DFT results

## YSi deposited on Si(001)
r2SCAN with HSE06 band edges results
remark: this method failed its lab check
electron barrier: 0.33 eV
hole barrier: 0.79 eV

## P-3m1 Ca(OH)2(0001) on monolayer MoTe2
r2SCAN+rVV10 results
remark: this method missed its lab check
static permittivity of the film's bulk crystal along the normal: 4.34
electronic permittivity of the film's bulk crystal along the normal: 2.49

## β-AlGaO₃/β-AlInₓGa₁₋ₓO₃ (x = 0.25) interface (substrate: β-Ga₂O₃(001))
a dielectric-dependent hybrid + SOC results
electron barrier from the first layer into the second: -0.376 eV
computed first layer's gap: 6.044 eV
computed second layer's gap: 5.706 eV

## 1L-HfSe₂ contacted by W(111)
r2SCAN+rVV10 with HSE06 band edges results
remark: this method failed a lab check: a barrier's change between two contacts, against spectra
electron barrier: 0.255 eV
hole barrier: 0.881 eV

## hexagonal TaSi₂(101̄0) grown on half-Heusler YNiSb(100)
r2SCAN+rVV10 results
shortest distance across: 2.20 Å
interface dipole: 0.23 eV

## Pm-3n Mo3Si(100) on P63/mmc Pt2B(0001)
r2SCAN+rVV10 results
work of separation: 4.50 J/m²
shortest distance across: 2.33 Å
contact potential: -1.24 eV

## PtSSe on PdS2
HSE06 with r2SCAN's spin-orbit shift results
computed lower sheet's gap: 2.214 eV
computed upper sheet's gap: 2.111 eV

## TiSi2-type RuAl₂(001) grown on trigonal BaMg₂Sb₂(0001)
r2SCAN+rVV10 results
work of separation: 1.62 J/m²
shortest distance across: 2.69 Å
interface dipole: 1.38 eV

## ZrAl₃ deposited on SiGe(001)
r2SCAN with HSE06 band edges results
remark: this method failed its lab check
electron barrier: 0.07 eV
hole barrier: 0.96 eV

## Pbca ZnAs(010) on C2/m Gd3BiO3(100)
r2SCAN+rVV10 results
work of separation: 0.92 J/m²
shortest distance across: 1.99 Å
interface dipole: 1.33 eV

## tetragonal Nb₅Se₄(100) grown on orthorhombic BeSiN₂(010)
r2SCAN+rVV10 results
remark: this method failed a lab check: work of separation
work of separation: 0.63 J/m²

## Sc3FeC4 on diamond(001)
r²SCAN results
interface energy: 3.27 J/m²

## CuAu(101) on W₂C(111)
r2SCAN+rVV10 results
work of separation: 2.99 J/m²
work of adhesion (at most twice the metal's surface energy): 2.81 J/m²
contact angle: 0 degrees
spacing: 1.56 Å

## triclinic Ca₂V₂O₇(001) grown on stannite Ag₂ZnSnS₄(110)
r2SCAN+rVV10 results
work of separation: 0.48 J/m²
shortest distance across: 2.00 Å
interface dipole: -0.31 eV

## Ta₅Sb₄ deposited on Si(110)
r²SCAN results
interface energy: 0.89 J/m²

## InₓAl₁₋ₓSb (x = 0.1875)/AlSb interface (substrate: InAs(001))
HSE06 + SOC results
electron barrier from the first layer into the second: 0.007 eV
hole barrier from the first layer into the second: 0.141 eV
computed first layer's gap: 1.271 eV
computed second layer's gap: 1.419 eV

## rhombohedral CaCN₂(112̄0) with a hexagonal Pd₂Si(101̄0) overlayer
r2SCAN+rVV10 with HSE06 band edges results
remark: this method failed a lab check: a barrier's change between two metals on one substrate
electron barrier: 2.38 eV
hole barrier: 2.47 eV

## P31c Si3N4(10-10) on Pnma LaAsTe(001)
r2SCAN+rVV10 with HSE06 band edges results
valence offset (film less substrate): -2.38 eV
conduction offset (film less substrate): 3.31 eV

## Pm-3m ScRh3(110) on P-3m1 Cs2PtC2(10-10)
r2SCAN+rVV10 results
remark: this method failed a lab check: work of separation
work of separation: 0.75 J/m²

## MgSe0.5625Te0.4375/Cd0.8125Mg0.1875Se on ZnTe(001)
HSE06 + SOC results
electron barrier from the first layer into the second: -1.223 eV
hole barrier from the first layer into the second: 0.128 eV
computed first layer's gap: 2.835 eV
computed second layer's gap: 1.740 eV

## InP with a Hf₀.₆Y₀.₄O₁.₈ overlayer
r2SCAN with hybrid band edges results
remark: a learned potential made the glass; this method failed its lab check
electron barrier: 2.725 eV
hole barrier: 2.173 eV

## orthorhombic GdAlO₃(100) on a SiO₂(110) (I4̄2d) substrate
r2SCAN+rVV10 with HSE06 band edges results
remark: 4f levels left out
valence offset (film less substrate): 1.42 eV
conduction offset (film less substrate): 0.43 eV

## cubic AlP(100) on a tetragonal Ba₃TiS₅(001) substrate
r2SCAN+rVV10 with HSE06 band edges results
valence offset (film less substrate): -0.29 eV
conduction offset (film less substrate): -0.23 eV

## cubic LaRu₂(111) grown on tetragonal SrCu₂O₂(100)
r2SCAN+rVV10 results
shortest distance across: 2.19 Å
interface dipole: 0.31 eV

## Sc₃RuC₄ deposited on GaN(0001̄)
r²SCAN results
interface energy: 0.22 J/m²

## fluorite-type NiSi₂(111) grown on cubic CeO₂(111)
r2SCAN+rVV10 results
remark: this method failed a lab check: work of separation
work of separation: 2.66 J/m²

## InSb with a Hf₀.₉Mg₀.₁O₁.₉ overlayer
r²SCAN results
remark: a learned potential made the glass; this method failed its lab check
insulator density: 8.674 g/cm³
insulator's optical permittivity: 4.077

## TiC(111) contact to 4H-SiC(0001) with interstitial F at the interface, 0.76×10¹⁴ per cm²
r²SCAN results
remark: the reference site may not be converged; an idealized interface; this method failed its lab check on Si and Ge
segregation energy (from the interior of 4H-SiC): -3.26 eV
segregation energy (from the interior of TiC): -0.65 eV

## film of largely disordered Mg on HfSiO₄, with 4.5 interfacial O atoms per nm²
r2SCAN with HSE06 band edges results
remark: a learned potential made the glass; doubtful
hole barrier: 5.068 eV

## tetragonal MgF₂(110) grown on cubic NbRuSb(110)
r2SCAN+rVV10 results
work of separation: 0.55 J/m²
shortest distance across: 2.23 Å
interface dipole: 0.10 eV

## film of Rh₃Cr on Al₂O₃
r²SCAN results
remark: a learned potential made the glass
work function of the parted electrode: 4.558 eV
unrelaxed work of separation: 1.651 J/m²

## Cu(111) on Li₂O(110)
r2SCAN+rVV10 results
spacing: 2.17 Å